Computed values

CuAlSTe (I212121, #24), cobalt-for-aluminum substitution (CoAl), 1 in 8 by MACE-MPA-0 (machine-learned potential) → substitution energy 1.62 eV
Au2GeSb (R-3m, #166), (11-20) face, 7.9 Å film by PBEsol → surface energy 0.70 J/m²
L10 VRh, cadmium-for-rhodium substitution (Cd_Rh), 1 in 16 by PBEsol → substitution energy 1.49 eV
HfVGa (Imma), W substituting for V, 1 in 12 by optB88-vdW (remark: doubtful: it includes the strain energy of another functional's geometry) → substitution energy 0.25 eV
La2ScTe2S2 (I4/mmm, #139), (100) face, 9.5 Å film by r2SCAN+D3(BJ)-ATM → calculated band gap 0.00 eV
CrAsTe (Pca21, #29), (100) face, 6.3 Å film by HSE12 → electron affinity 4.70 eV
TiTa5Ge3 (R3, #146) by PET-OMat-S (machine-learned potential) → highest zone-centre vibration of the computed cell 267.7 cm⁻¹
LaFe2Si (R3m, #160), (11-20) face, 3.9 Å film by r²SCAN → density of states within about 0.2 eV of the Fermi level 0.824 states/eV per atom, spin polarisation near the Fermi level -43.54 %, largest spin moment on one atom 2.622 μB